Computed values

We ran r2SCAN meta-GGA on the (116) face of Ti-Mo-Ir compound Ti4MoIr3 (I4/mmm) and found that its surface energy is 2.59 J/m².
We ran r2SCAN meta-GGA on the (11-1) face of H-lanthanum orthoborate and found that its surface energy is 0.64 J/m².
When the (111) surface of Ba3Zn5In2O11 (F-43m) is calculated with r2SCAN meta-GGA (remark: may be polar), the surface energy is 1.16 J/m².
We ran r2SCAN meta-GGA on the (30-31) face of LiHoGe (lithium holmium germanide) (P-62m) and found that its surface energy is 1.29 J/m².
We ran r2SCAN meta-GGA on the (21-30) face of 2H-silver indium oxide and found that its surface energy is 0.99 J/m².
We ran r2SCAN meta-GGA on the (112) face of HfVSi (hafnium vanadium silicide) (P4/nmm) and found that its surface energy is 2.56 J/m².
We ran r²SCAN+rVV10 on the (-111) face of Sr3Al3N5 (strontium aluminum nitride) (P-1) and found that its surface energy is 1.35 J/m².
We ran r2SCAN meta-GGA on the (110) face of FeB-type zirconium monogermanide and found that its surface energy is 1.49 J/m².